1. Sb2SeTe2, sheet: PET-OMAD-S (machine-learned potential) lowest q = 0 optical phonon frequency ν_opt (minus sign if imaginary) 43.96 cm^-1
2. Ti2InC MAX phase: WC D(E) averaged from about 0.2 eV below to about 0.2 eV above EF 0.309 states/eV per atom